First-principles data

Q: What does transition-state theory with Eckart tunneling on ωB97M-V//ωB97X-D3(BJ) (ωB97X-V for some structures) give for the gas-phase oxidative addition Ru(PhEt) + CH3OH → RuH(CH3O)(PhEt) (PhEt: ethylbenzene) (remark: this method missed its lab check on rates; needs a change of spin, so may be far slower; may be far slower at low pressure)?
A: The log10 k_HPL (singlet pathway, T = 100 °C, k in cm³/molecule/s) is -16.1, the log10 k_HPL (singlet pathway, T = 200 °C, k in cm³/molecule/s) is -16.0, the log10 k_HPL (singlet pathway, T = 300 °C, k in cm³/molecule/s) is -15.9 and the log10 k_HPL (singlet pathway, T = 400 °C, k in cm³/molecule/s) is -15.8.

Task: estimate the r2SCAN-D4/SMD//B3LYP-D4 result for the wet-etch step in which aqueous F⁻ breaks the Ge-Si bond of the SiGe cluster model Ge(SiH3)F2-SiH3 (3 extra explicit H2O, [etchant] = 1 M, associative pathway) (remark: this method missed its lab check).
Answer: relative free energy ΔG of the bond-cleaved intermediate Int3 bearing a new group on the centre at 25 °C (separated reactants taken as zero) 116.5 kJ/mol and free energy of the product complex with respect to the isolated reactants at 25 °C -29.3 kJ/mol

Q: What does ωB97M-V//r2SCAN+rVV10 give for H2 adsorbed on a-HfO2 with chemisorbed Ru(EtCp) (OH: 6.7 nm⁻², bound through O, formed from Ru(EtCp)2 + O-H* with EtCpH released) (cell footprint 1.19 nm²) (remark: not checked against measurements; one patch of a glass that a learned potential made; the adsorbed molecule has a nearly broken bond; the reference surface relaxed to a lower form)?
A: The adsorption energy for molecular (undissociated) adsorption, negative if favourable is -0.26 eV.

Q: What does r2SCAN+rVV10 give for the etch step (*N)2(*NH)SiF + H2O(g) → (*N)2SiF(OH)···*NH2 (H2O adding across the Si-N back bond (to *NH); biaxially strained by +2%) on β-Si3N4(0001) surface with 6.0 NH2 groups and 6.0 NH groups per nm² (computational cell spanning 1.56 nm² in the surface plane)?
A: The change in surface-normal dipole per cell with products adsorbed vs. the pre-reaction surface (outward positive) is 0.07 e Å.